DFT results

Task: estimate the r²SCAN result for CuAlSnS4 in I-4.
Answer: crystal density 3.68 g/cm^3, decomposition energy ΔE$_{d}$ (compound minus competing phases) 35 meV/atom and cohesive energy 3.96 eV atom⁻¹
Experimentally, CuAlSnS4 (spinel, Fd-3m) has a density of 4.171 g/cm³ (X-ray density).

Task: estimate the GGA-PBEsol result for Bi$_{2}$Si$_{2}$O$_{7}$ in C2/m, No. 12.
Answer: crystal density 6.37 g/cm^3 and decomposition energy ΔE$_{d}$ (compound minus competing phases) 38 meV/atom

Q: What does r²SCAN+rVV10 give for ordered Ni$_{3}$Ge$_{0.5}$Si$_{0.5}$ in P4/mmm, No. 123?
A: The crystal density is 8.87 g/cm^3, the decomposition energy ΔE$_{d}$ (compound minus competing phases) is 0 meV/atom, the cohesive energy is 5.14 eV atom⁻¹ and the DOS at the Fermi level is 0.48 per eV per atom.

Q: What does r²SCAN give for NiHf8Si4Te8 in R-3m?
A: The crystal density is 8.61 g/cm^3, the decomposition energy ΔE$_{d}$ (compound minus competing phases) is 171 meV/atom, the cohesive energy is 5.17 eV atom⁻¹ and the DOS at the Fermi level is 0.34 per eV per atom.

Q: What does r²SCAN give for BeZnGe$_{2}$As$_{4}$ in Pc, No. 7?
A: The crystal density is 5.09 g/cm^3, the decomposition energy ΔE$_{d}$ (compound minus competing phases) is 19 meV/atom and the cohesive energy is 3.27 eV atom⁻¹.

Task: estimate the r²SCAN+rVV10 result for NaPrTe$_{2}$ in I4/mcm, No. 140.
Answer: crystal density 5.95 g/cm^3 and decomposition energy ΔE$_{d}$ (compound minus competing phases) 253 meV/atom

Task: estimate the r²SCAN+rVV10 result for Al$_{3}$SbAs$_{2}$ in P6$_{3}$mc, No. 186.
Answer: crystal density 3.94 g/cm^3 and cohesive energy 3.80 eV atom⁻¹

Q: What does r²SCAN give for SmTaON$_{2}$ (samarium tantalum oxynitride) in P2$_{1}$2$_{1}$2$_{1}$, No. 19?
A: The crystal density is 9.79 g/cm^3 and the decomposition energy ΔE$_{d}$ (compound minus competing phases) is 17 meV/atom.

Q: What does r²SCAN give for Li$_{6}$MgHf$_{2}$Zr$_{2}$N$_{8}$ in R$\bar{3}$m, No. 166?
A: The crystal density is 6.10 g/cm^3, the decomposition energy ΔE$_{d}$ (compound minus competing phases) is 7 meV/atom and the cohesive energy is 5.27 eV atom⁻¹.

Q: What does r²SCAN+rVV10 give for AuAsS2 in R-3?
A: The crystal density is 6.57 g/cm^3, the decomposition energy ΔE$_{d}$ (compound minus competing phases) is 114 meV/atom and the cohesive energy is 3.28 eV atom⁻¹.

Task: estimate the r²SCAN result for Ca4Y6ZnGe6 in P-31m.
Answer: crystal density 4.65 g/cm^3, cohesive energy 4.20 eV atom⁻¹ and DOS at the Fermi level 0.119 per eV per atom

Task: estimate the r²SCAN result for CuSe in Cmcm.
Answer: crystal density 6.03 g/cm^3, decomposition energy ΔE$_{d}$ (compound minus competing phases) 18 meV/atom, cohesive energy 3.40 eV atom⁻¹ and DOS at the Fermi level 0.30 per eV per atom
As measured, CuSe (P63/mmc) has a cohesive energy of 603 kJ/mol (heats of formation). As measured, CuSe (klockmannite, P63/mmc) has a density of 6.122 g/cm³ (298 K, X-ray density).

Q: What does r²SCAN give for Ta$_{2}$AlC in R$\bar{3}$m, No. 166?
A: The crystal density is 11.11 g/cm^3, the cohesive energy is 7.30 eV atom⁻¹ and the DOS at the Fermi level is 0.329 per eV per atom.
In experiments on Ta2AlC (P63/mmc), the density is 11.82 g/cm³ (theoretical density from lattice parameters).

Q: What does r²SCAN give for Co$_{3}$NiIr$_{4}$As$_{24}$ in R$\bar{3}$, No. 148?
A: The crystal density is 7.87 g/cm^3, the decomposition energy ΔE$_{d}$ (compound minus competing phases) is 21 meV/atom, the cohesive energy is 3.98 eV atom⁻¹ and the DOS at the Fermi level is 0.23 per eV per atom.

Task: estimate the r²SCAN result for Ba$_{5}$Ru$_{8}$O$_{24}$(O$_{2}$)$_{2}$ in C2/m, No. 12.
Answer: crystal density 5.14 g/cm^3, decomposition energy ΔE$_{d}$ (compound minus competing phases) 26 meV/atom and cohesive energy 5.02 eV atom⁻¹

Task: estimate the r²SCAN result for Y$_{6}$AlGe$_{2}$S$_{14}$ in P3, No. 143.
Answer: crystal density 3.91 g/cm^3, decomposition energy ΔE$_{d}$ (compound minus competing phases) 21 meV/atom and cohesive energy 5.15 eV atom⁻¹

Task: estimate the r²SCAN+U result for Zn5Ni24CrO30 in C2/m.
Answer: crystal density 6.76 g/cm^3

Q: What does r²SCAN give for Ba$_{2}$BiZnO$_{6}$ in Fm$\bar{3}$m, No. 225?
A: The crystal density is 7.48 g/cm^3, the decomposition energy ΔE$_{d}$ (compound minus competing phases) is 69 meV/atom, the cohesive energy is 4.38 eV atom⁻¹ and the DOS at the Fermi level is 0.53 per eV per atom.

Q: What does r²SCAN+rVV10 give for MoGa$_{6}$Al$_{7}$Sb$_{6}$As$_{7}$S in R3, No. 146?
A: The crystal density is 4.67 g/cm^3, the decomposition energy ΔE$_{d}$ (compound minus competing phases) is 190 meV/atom and the cohesive energy is 3.54 eV atom⁻¹.

Task: estimate the r²SCAN+rVV10 result for ordered Mg$_{1.5}$Zn$_{0.5}$NF in Imm2, No. 44.
Answer: crystal density 3.94 g/cm^3, decomposition energy ΔE$_{d}$ (compound minus competing phases) 65 meV/atom and cohesive energy 4.14 eV atom⁻¹

Q: What does r²SCAN give for Al$_{2}$HfO$_{5}$ in Pbam, No. 55?
A: The crystal density is 6.77 g/cm^3, the decomposition energy ΔE$_{d}$ (compound minus competing phases) is 77 meV/atom and the cohesive energy is 6.88 eV atom⁻¹.

Q: What does r²SCAN give for Pd3In7 in Im-3m?
A: The crystal density is 8.69 g/cm^3, the decomposition energy ΔE$_{d}$ (compound minus competing phases) is -24 meV/atom, the cohesive energy is 3.37 eV atom⁻¹ and the DOS at the Fermi level is 0.17 per eV per atom.

Task: estimate the r²SCAN+rVV10 result for 2H-tin disulfide.
Answer: crystal density 4.38 g/cm^3 and cohesive energy 3.73 eV atom⁻¹
When it is measured, the density is 4.5 g/cm³ (288 to 298 K) and the cohesive energy is 3.49 eV per atom (heats of formation).

Task: estimate the r²SCAN result for ordered SiTe$_{0.25}$Se$_{1.75}$ in P2, No. 3.
Answer: crystal density 3.98 g/cm^3, decomposition energy ΔE$_{d}$ (compound minus competing phases) 23 meV/atom and cohesive energy 3.67 eV atom⁻¹

Q: What does r²SCAN give for Rb2TeBrClF4 in P-1?
A: The crystal density is 3.63 g/cm^3, the decomposition energy ΔE$_{d}$ (compound minus competing phases) is 26 meV/atom and the cohesive energy is 3.32 eV atom⁻¹.

Task: estimate the r²SCAN result for In$_{3}$TaO$_{7}$ in C222$_{1}$, No. 20.
Answer: crystal density 7.71 g/cm^3, decomposition energy ΔE$_{d}$ (compound minus competing phases) 114 meV/atom and cohesive energy 5.35 eV atom⁻¹

Task: estimate the r²SCAN result for Eu3F7 in P63/m.
Answer: crystal density 5.79 g/cm^3, decomposition energy ΔE$_{d}$ (compound minus competing phases) 48 meV/atom, cohesive energy 5.43 eV atom⁻¹ and DOS at the Fermi level 1.48 per eV per atom

Task: estimate the r²SCAN result for RuTa4N3 in P-6m2.
Answer: crystal density 14.93 g/cm^3, decomposition energy ΔE$_{d}$ (compound minus competing phases) 139 meV/atom, cohesive energy 7.55 eV atom⁻¹ and DOS at the Fermi level 0.44 per eV per atom

Q: What does r²SCAN give for Ca$_{2}$LaV$_{2}$O$_{7}$ in Cmc2$_{1}$, No. 36?
A: The crystal density is 4.98 g/cm^3, the decomposition energy ΔE$_{d}$ (compound minus competing phases) is 9 meV/atom, the cohesive energy is 6.28 eV atom⁻¹ and the DOS at the Fermi level is 0.14 per eV per atom.

Task: estimate the r²SCAN+rVV10 result for KB$_{2}$C$_{4}$N in P1, No. 1.
Answer: crystal density 1.98 g/cm^3 and cohesive energy 6.58 eV atom⁻¹

Task: estimate the r²SCAN result for NiPt$_{2}$Sb$_{3}$ in P6$_{3}$/mmc, No. 194.
Answer: crystal density 11.48 g/cm^3, decomposition energy ΔE$_{d}$ (compound minus competing phases) 44 meV/atom, cohesive energy 4.32 eV atom⁻¹ and DOS at the Fermi level 0.49 per eV per atom

Task: estimate the r²SCAN result for Mn$_{5}$GaN$_{2}$ in Cmmm, No. 65.
Answer: crystal density 6.47 g/cm^3, decomposition energy ΔE$_{d}$ (compound minus competing phases) 11 meV/atom, cohesive energy 4.00 eV atom⁻¹ and DOS at the Fermi level 0.56 per eV per atom